Computed values

compound  system  method  remark  isotropic ¹⁷⁷Hf hyperfine coupling a [MHz]  axial ¹⁷⁷Hf hyperfine coupling b (A∥ = a + 2b) [MHz]
m-HfO2  (F_O–H_i) defect complex, charge -1, spin 1/2, on the O site with 3 Hf at a mean 2.08 Å, about C1 symmetry, nucleus: Hf with 7 O at 2.05 to 2.22 Å, 4.08 Å from the atom with the most spin  HSE  hardly checked against measurements for such a metal; this charge is never the stable one; the orbital term is left out, and may be large; the isotropic part lacks core polarization  20.5  -0.83